Computed values

## Ca2ScAsO6 [Fm-3m]
PBEsol results
atomic volume: 11.3 A^3/atom